{"formula": "amorphous InGaZnO4 of low density (4.75 g/cm³)", "case": "In atom (neighbours O at 2.05, 2.10, 2.12, 2.13 and 2.19 Å; nearest metal Ga at 2.84 Å), defect-free, quenched sample 1", "xc": "HSE06 ΔSCF on r²SCAN geometries", "remark": "not checked against measurements; a learned potential made the glass", "In 3d BE shift vs. mean In BE of the defect-free film [eV]": -0.04}